Computed values

formula  theory  remark  result
bare tetragonal SrTiO3(001), TiO2-ended  r²SCAN+rVV10  the real surface's reconstruction is left out; a thin slab's edges, which may be those of its other face  vacuum-aligned VBM energy -5.50 eV; E$_{CBM}$ (vs. vacuum) -3.78 eV
α-cristobalite SiO2(101) with 4.9 F per nm²  r²SCAN+rVV10  a thin slab's edges, which may be those of its other face  vacuum-aligned VBM energy -9.39 eV; E$_{CBM}$ (vs. vacuum) -2.31 eV
free-standing monolayer 2H-WSe2  r²SCAN+rVV10  such values missed their lab check  energy of the top of the valence band, referenced to the vacuum level -5.34 eV
free-standing monolayer 1T-HfSe2  dielectric-dependent range-separated hybrid r²SCAN  such values missed their lab check  energy of the top of the valence band, referenced to the vacuum level -6.49 eV
chlorinated rutile TiO2(110), with 2.6 terminal Cl and 2.6 bridging Cl per nm²  r²SCAN+rVV10  a thin slab's edges, which may be those of its other face  vacuum-aligned VBM energy -8.24 eV
Ge(100)-(2×1), with one Cl on each dimer atom  HSE06//r²SCAN+rVV10  a thin slab's edges, which may be those of its other face  vacuum-aligned VBM energy -6.64 eV; E$_{CBM}$ (vs. vacuum) -4.96 eV
free-standing monolayer MoS2 (2H) under 2% biaxial tension  rev-vdW-DF2  such values missed their lab check  energy of the top of the valence band, referenced to the vacuum level -6.06 eV
free-standing monolayer WSSe (Janus 2H)  dielectric-dependent range-separated hybrid r²SCAN  such values missed their lab check  energy of the top of the valence band, referenced to the vacuum level -6.12 eV
bare β-Si3N4(0001)  HSE06//r²SCAN+rVV10  the surface is metastable, as it has a lower form; a thin slab's edges, which may be those of its other face  vacuum-aligned VBM energy -6.75 eV; E$_{CBM}$ (vs. vacuum) -3.03 eV
bare diamond(100), with symmetric dimers (2×1)  r²SCAN+rVV10  a thin slab's edges, which may be those of its other face  vacuum-aligned VBM energy -5.89 eV; E$_{CBM}$ (vs. vacuum) -4.39 eV
monolayer 1T-SnS2  HSE06+D3(BJ)//r²SCAN+rVV10  a thin slab's edges, which may be those of its other face  valence band maximum relative to the vacuum level -7.41 eV; conduction band minimum relative to the vacuum level -4.94 eV
bare hexagonal La2O3(0001)  HSE06//r²SCAN+rVV10  a thin slab's edges, which may be those of its other face  vacuum-aligned VBM energy -6.36 eV
4H-SiC(0001), with one H on each top Si atom  HSE06//r²SCAN+rVV10  a thin slab's edges, which may be those of its other face  vacuum-aligned VBM energy -6.51 eV; E$_{CBM}$ (vs. vacuum) -3.08 eV
AlN(0001), with OH on three in four of the top Al atoms and H2O on the rest  HSE06//r²SCAN+rVV10  the slab has an unscreened polarization field; the surface is metastable, as it has a lower form; a thin slab's edges, which may be those of its other face  vacuum-aligned VBM energy -7.54 eV
hydroxylated α-Al2O3(1-102), with 4.1 terminal OH and 4.1 bridging OH per nm²  r²SCAN+rVV10  a thin slab's edges, which may be those of its other face  vacuum-aligned VBM energy -6.54 eV; E$_{CBM}$ (vs. vacuum) -1.33 eV
Si0.5Ge0.5(100), with OH on each dimer's Si and H on its Ge, on alternate sides of the row  HSE06//r²SCAN+rVV10  one random arrangement of the alloy; a thin slab's edges, which may be those of its other face  vacuum-aligned VBM energy -4.94 eV; E$_{CBM}$ (vs. vacuum) -3.23 eV
fluorinated bixbyite Y2O3(111), with 3.1 bridging F per nm²  HSE06//r²SCAN+rVV10  a thin slab's edges, which may be those of its other face  vacuum-aligned VBM energy -6.72 eV; E$_{CBM}$ (vs. vacuum) -1.59 eV
free-standing monolayer TiS3  r²SCAN+rVV10 with spin–orbit coupling  such values missed their lab check  energy of the top of the valence band, referenced to the vacuum level -5.59 eV
bare GaSb(110)  HSE06//r²SCAN+rVV10  a thin slab's edges, which may be those of its other face  vacuum-aligned VBM energy -4.83 eV; E$_{CBM}$ (vs. vacuum) -3.83 eV
Si(110), with one H on each top Si atom  HSE06//r²SCAN+rVV10  a thin slab's edges, which may be those of its other face  vacuum-aligned VBM energy -5.05 eV; E$_{CBM}$ (vs. vacuum) -3.41 eV